We ran DFT (r2SCAN) on V substituting for Ta (6-fold site) in Ta2NbN3 (P-62c) (25% V) and found that its lattice constant a is 5.173 Å, its lattice constant c is 5.750 Å, its mean distance from the doped site to its 6 nearest neighbours is 2.127 Å and its change in volume per atom is -2.892 %.

We ran DFT-PBE on a (11-20)-oriented CdBeSeTe surface (P3m1) (12.5 Å film) and found that its mean distance to the nearest neighbour is 2.372 Å, its distance between the film's outermost nuclei is 11.04 Å and its shortest distance between two atoms is 2.141 Å.

We ran PET-OMAD-S+D3(BJ) (machine-learned potential) on Zr3TiSe8 (Pmm2) and found that its formation energy is -1.12 eV per atom.

When a (11-20)-oriented S surface (Pm-3m) (5.3 Å film) is calculated with DFT-PBEsol (remark: doubtful), the density of states within about 0.2 eV of the Fermi level is 0.401 states/eV per atom.

We ran WC on a (010)-oriented Tl3AsSe2S surface (Cm) (14.4 Å film) (remark: doubtful: it includes the strain energy of another functional's geometry) and found that its surface energy is 0.30 J/m².

We ran DFT-PBEsol on In substituting for Si (next to 3 Hf, 2 Si and 4 Zr) in ZrHfSi2 (P21/m) (1 in 16) and found that its substitution energy is 2.06 eV.

When a (001)-oriented W2MoSiGe5 surface (C2) (20.2 Å film) is calculated with DFT-PBEsol, the surface energy is 1.36 J/m².

When S-MgCuAl2 is calculated with PBE+D3, the density of states within about 0.2 eV of the Fermi level is 0.269 states/eV per atom.

We ran DFT-PBE on the point defect Cl_O (next to 2 Si and 1 Zn) in ZnSiO3 (C2/m) (1 in 18) and found that its lattice constant a is 11.19 Å, its lattice constant b is 2.863 Å, its lattice constant c is 7.605 Å, its mean distance from the doped site to its 3 nearest neighbours is 2.365 Å and its change in volume per atom is 5.103 %.

When a (100)-oriented SnSi2Ge3 surface (I-4m2) (8.1 Å film, hydrogen-capped) is calculated with optB86b-vdW, the ionization energy is 4.49 eV.

When a (11-20)-oriented Pb4SnS2Te3 surface (R-3m) (8.8 Å film) is calculated with BLYP (remark: doubtful: it includes the strain energy of another functional's geometry), the surface energy is 0.01 J/m².

We ran PET-MAD-S 1.6 (machine-learned potential) on Al6P2As3Sb (Cm) and found that its shear modulus (Hill average) is 39.42 GPa, its Young's modulus (Hill average) is 99.09 GPa, its highest zone-centre vibration of the computed cell is 413.7 cm⁻¹, its Poisson's ratio (Hill average) is 0.257, its Vickers hardness (empirical estimate) is 5.952 GPa and its longitudinal speed of sound in a polycrystal is 5.944 km/s.